Simulation summary

Q: What does r²SCAN+rVV10 shifted to the HSE06 gap give for C₁₂H₁₃NO (P2₁, monoclinic)?
A: The refractive index at 589 nm (along b) is 1.76, the refractive index at 589 nm (at 21° from c) is 1.81 and the refractive index at 589 nm (at 32° from a) is 2.20.

Q: What does r²SCAN give for Ti₃CrAl₂ (Cmmm, orthorhombic)?
A: The elastic constant (C44) is 97.0 GPa, the elastic constant (C55) is 95.0 GPa and the elastic constant (C66) is 36.7 GPa.

Task: estimate the r²SCAN+rVV10 result for AgGa₂Br₈ (C2/m, monoclinic).
Answer: electron mass (along b) 24 m_e and electron mass (at 8° from a) 40 m_e

Q: What does r²SCAN+rVV10 give for NiRu₃Sb₁₂ (R3̄, rhombohedral)?
A: The formation energy is -0.18 eV per atom.